Calculated properties

When the band of the torsion of OH bonded to Si (mixed with the bend of OH bonded to Hf; one mode per cell) at the reacting site after the step Hf-O-H* + SiH3(NiPr2) → Hf-O-SiH3* + HNiPr2 (earlier: HfCl4 binds at O-H and loses Cl as HCl, then H2O replaces the grafted group's Cl with OH, releasing HCl (three times)) on α-cristobalite SiO2(101) with a single-silanol density of 4.9 nm⁻² (slab model with a cell area of 1.6 nm²) is calculated with r²SCAN+rVV10 (remark: the product may have lower forms), the proportion of the band due to the named motion is 47 %.
We ran r²SCAN+rVV10//rev-vdW-DF2 on Al(CH3)3* + MoO2I2* → Al(CH3)3I* + MoO2I* on Mo(321) (remark: this method puts whole depositions too far uphill) and found that its reaction energy for separately adsorbed reactants and products is 1.46 eV.
When an O atom (bonded to 2 Ga and 1 Zn at 1.82 to 2.07 Å) in low-density amorphous InGaZnO4 (5.53 g/cm³) (pristine, quenched model 2) is calculated with DFT-r2SCAN (remark: such values missed their lab check; a learned potential made the glass), the ¹⁷O quadrupolar coupling constant C_Q is -5.31 MHz and the quadrupolar asymmetry parameter ηQ is 0.49.
When interstitial H next to interstitial O in monoclinic HfO2 [P21/c] (charge +1, at a 3-fold site of O, C1 symmetry, local vibrational mode: the highest of 4, mainly a stretch of O-H) is calculated with DFT-r2SCAN, the harmonic vibrational frequency is 3527 cm⁻¹, the harmonic wavenumber with deuterium substituted for the hydrogen atom of the defect is 2565 cm⁻¹ and the harmonic frequency ω with an O atom 0.97 Å away from the defect's H labeled as ¹⁸O instead of ¹⁶O is 3516 cm⁻¹.